Simulation summary

We ran r²SCAN+U on Ba4Mn3AmO12 (R-3m) and found that its Am 5f PDOS per atom integrated over occupied states is 5.9, its occupied Am 5f band center relative to the valence band maximum is -1.15 eV, its O 2p PDOS per atom integrated over occupied states is 5.0 and its occupied O 2p band center relative to the valence band maximum is -2.76 eV. When CaLaPtSi3 (Fmmm) is calculated with r2SCAN, the Si 3p PDOS per atom integrated over occupied states is 3.1 and the Si 3p-band center vs. E<sub>F</sub> (occupied states) is -3.14 eV. We ran r2SCAN on GdCoAl5 (P4/mmm) and found that its Gd 5d PDOS per atom integrated over occupied states is 2.9, its Gd 5d-band center vs. E<sub>F</sub> (occupied states) is -2.61 eV, its Gd 4f PDOS per atom integrated over occupied states is 7.0, its Gd 4f-band center vs. E<sub>F</sub> (occupied states) is -4.71 eV, its Co 3d PDOS per atom integrated over occupied states is 8.1 and its Co 3d-band center vs. E<sub>F</sub> (occupied states) is -1.89 eV. We ran r2SCAN on Zr3NbCo8 (R3m) and found that its Zr 4d PDOS per atom integrated over occupied states is 3.2, its Zr 4d-band center vs. E<sub>F</sub> (occupied states) is -2.58 eV, its Nb 4d PDOS per atom integrated over occupied states is 4.4, its Nb 4d-band center vs. E<sub>F</sub> (occupied states) is -2.27 eV, its Co 3d PDOS per atom integrated over occupied states is 7.8 and its Co 3d-band center vs. E<sub>F</sub> (occupied states) is -2.51 eV. We ran r2SCAN on Ga<sub>2</sub>ZnPtCa (Imm2) and found that its Pt 5d PDOS per atom integrated over occupied states is 9.2, its Pt 5d-band center vs. E<sub>F</sub> (occupied states) is -3.44 eV, its Zn 3d PDOS per atom integrated over occupied states is 10, its Zn 3d-band center vs. E<sub>F</sub> (occupied states) is -7.43 eV, its Ga 4s PDOS per atom integrated over occupied states is 1.3 and its Ga 4s-band center vs. E<sub>F</sub> (occupied states) is -6.59 eV. When PbMgC<sub>2</sub>O<sub>6</sub> (R-3) is calculated with r2SCAN, the Pb 6s PDOS per atom integrated over occupied states is 2.0, the occupied Pb 6s band center relative to the valence band maximum is -5.21 eV, the Pb 6p PDOS per atom integrated over occupied states is 0.8, the occupied Pb 6p band center relative to the valence band maximum is -3.77 eV, the C 2p PDOS per atom integrated over occupied states is 1.4 and the occupied C 2p band center relative to the valence band maximum is -6.26 eV. When Au<sub>3</sub>Sb<sub>2</sub> (C2/c) is calculated with r2SCAN, the Au 5d PDOS per atom integrated over occupied states is 9.7, the Au 5d-band center vs. E<sub>F</sub> (occupied states) is -4.68 eV, the Sb 5s PDOS per atom integrated over occupied states is 1.8, the Sb 5s-band center vs. E<sub>F</sub> (occupied states) is -9.41 eV, the Sb 5p PDOS per atom integrated over occupied states is 3.4 and the Sb 5p-band center vs. E<sub>F</sub> (occupied states) is -3.37 eV. We ran r2SCAN on Hg<sub>3</sub>Tb (P6<sub>3</sub>/mmc) and found that its Tb 5d PDOS per atom integrated over occupied states is 2.8, its Tb 5d-band center vs. E<sub>F</sub> (occupied states) is -2.41 eV, its Hg 5d PDOS per atom integrated over occupied states is 9.9 and its Hg 5d-band center vs. E<sub>F</sub> (occupied states) is -7.71 eV. We ran r2SCAN on AmSc<sub>2</sub>Ba<sub>3</sub>O<sub>9</sub> (P-3m1) and found that its Ba 5p PDOS per atom integrated over occupied states is 5.9, its occupied Ba 5p band center relative to the valence band maximum is -11.01 eV, its Sc 3d PDOS per atom integrated over occupied states is 1.3, its occupied Sc 3d band center relative to the valence band maximum is -2.43 eV, its Am 6d PDOS per atom integrated over occupied states is 1.7 and its occupied Am 6d band center relative to the valence band maximum is -3.48 eV. When Pt<sub>14</sub>CrW (P4/mmm) is calculated with r2SCAN, the W 5d PDOS per atom integrated over occupied states is 4.7, the W 5d-band center vs. E<sub>F</sub> (occupied states) is -4.00 eV, the Cr 3d PDOS per atom integrated over occupied states is 4.9, the Cr 3d-band center vs. E<sub>F</sub> (occupied states) is -2.12 eV, the Pt 5d PDOS per atom integrated over occupied states is 8.9 and the Pt 5d-band center vs. E<sub>F</sub> (occupied states) is -3.57 eV. When C<sub>7</sub>H<sub>10</sub>Cl<sub>3</sub>NO<sub>4</sub> (P3<sub>1</sub>) is calculated with r²SCAN+rVV10, the N 2p PDOS per atom integrated over occupied states is 3.6, the occupied N 2p band center relative to the valence band maximum is -6.35 eV, the Cl 3p PDOS per atom integrated over occupied states is 5.0 and the occupied Cl 3p band center relative to the valence band maximum is -2.57 eV. We ran r2SCAN on Ir<sub>2</sub>PaEu (Pmmn) and found that its Pa 5f PDOS per atom integrated over occupied states is 1.6, its Pa 5f-band center vs. E<sub>F</sub> (occupied states) is -2.28 eV, its Ir 5d PDOS per atom integrated over occupied states is 7.8 and its Ir 5d-band center vs. E<sub>F</sub> (occupied states) is -3.02 eV. We ran r²SCAN+U+rVV10 on MnCu<sub>2</sub>Cs<sub>3</sub>Cl<sub>8</sub> (P2<sub>1</sub>/m) and found that its Cl 3p PDOS per atom integrated over occupied states is 5.7 and its Cl 3p-band center vs. E<sub>F</sub> (occupied states) is -3.08 eV. When Cu<sub>3</sub>O<sub>6</sub>P (Cmc2<sub>1</sub>) is calculated with r2SCAN, the Cu 3d PDOS per atom integrated over occupied states is 9.1, the occupied Cu 3d band center relative to the valence band maximum is -2.38 eV, the P 3p PDOS per atom integrated over occupied states is 1.1, the occupied P 3p band center relative to the valence band maximum is -5.91 eV, the O 2p PDOS per atom integrated over occupied states is 5.1 and the occupied O 2p band center relative to the valence band maximum is -3.72 eV. When Ru<sub>2</sub>ZnBa<sub>6</sub>O<sub>12</sub> (C2/m) is calculated with r2SCAN, the O 2p PDOS per atom integrated over occupied states is 5.2 and the occupied O 2p band center relative to the valence band maximum is -2.23 eV. We ran r2SCAN on Sr2Ir4GaSn3 (P-4m2) and found that its Sn 5s PDOS per atom integrated over occupied states is 1.4, its Sn 5s-band center vs. E<sub>F</sub> (occupied states) is -8.11 eV, its Sn 5p PDOS per atom integrated over occupied states is 2.8 and its Sn 5p-band center vs. E<sub>F</sub> (occupied states) is -3.53 eV. We ran r²SCAN+rVV10 on NOClF<sub>4</sub> (I4cm) and found that its N 2p PDOS per atom integrated over occupied states is 2.4, its occupied N 2p band center relative to the valence band maximum is -8.17 eV, its Cl 3p PDOS per atom integrated over occupied states is 3.4, its occupied Cl 3p band center relative to the valence band maximum is -4.44 eV, its O 2p PDOS per atom integrated over occupied states is 3.8 and its occupied O 2p band center relative to the valence band maximum is -8.93 eV. When NiLaB<sub>3</sub>O<sub>7</sub> (Cmme) is calculated with r²SCAN+U, the La 5d PDOS per atom integrated over occupied states is 1.0, the occupied La 5d band center relative to the valence band maximum is -3.79 eV, the La 4f PDOS per atom integrated over occupied states is 0.2, the occupied La 4f band center relative to the valence band maximum is -2.63 eV, the Ni 3d PDOS per atom integrated over occupied states is 8.2 and the occupied Ni 3d band center relative to the valence band maximum is -2.48 eV. We ran r²SCAN+rVV10 on Ho<sub>2</sub>CeCs<sub>2</sub>S<sub>6</sub> (C2/m) and found that its S 3p PDOS per atom integrated over occupied states is 4.8 and its occupied S 3p band center relative to the valence band maximum is -1.20 eV. We ran r²SCAN+rVV10 on TlCl<sub>4</sub> (C2/m) and found that its Tl 6s PDOS per atom integrated over occupied states is 1.0, its occupied Tl 6s band center relative to the valence band maximum is -6.13 eV, its Tl 6p PDOS per atom integrated over occupied states is 1.3, its Cl 3p PDOS per atom integrated over occupied states is 5.2 and its occupied Cl 3p band center relative to the valence band maximum is -1.96 eV. We ran r²SCAN+rVV10 on Bi<sub>2</sub>La<sub>6</sub>AsTe<sub>3</sub> (C2/m) and found that its La 5d PDOS per atom integrated over occupied states is 2.1, its La 4f PDOS per atom integrated over occupied states is 0.2, its La 4f-band center vs. E<sub>F</sub> (occupied states) is -2.04 eV, its Bi 6s PDOS per atom integrated over occupied states is 1.5, its Bi 6s-band center vs. E<sub>F</sub> (occupied states) is -10.86 eV and its Bi 6p PDOS per atom integrated over occupied states is 3.7. When Cu<sub>2</sub>RuY<sub>3</sub> (P4/mmm) is calculated with r2SCAN, the Y 4d PDOS per atom integrated over occupied states is 2.2, the Y 4d-band center vs. E<sub>F</sub> (occupied states) is -2.02 eV, the Ru 4d PDOS per atom integrated over occupied states is 7.5, the Ru 4d-band center vs. E<sub>F</sub> (occupied states) is -1.78 eV, the Cu 3d PDOS per atom integrated over occupied states is 9.7 and the Cu 3d-band center vs. E<sub>F</sub> (occupied states) is -3.20 eV. When AgYSrS<sub>3</sub> (C2/m) is calculated with r2SCAN, the Ag 4d PDOS per atom integrated over occupied states is 9.8, the occupied Ag 4d band center relative to the valence band maximum is -3.52 eV, the Y 4d PDOS per atom integrated over occupied states is 1.8, the S 3p PDOS per atom integrated over occupied states is 5.0 and the occupied S 3p band center relative to the valence band maximum is -2.72 eV. We ran r2SCAN on AlFePu (C2/m) and found that its Al 3p PDOS per atom integrated over occupied states is 2.0 and its Al 3p-band center vs. E<sub>F</sub> (occupied states) is -2.44 eV.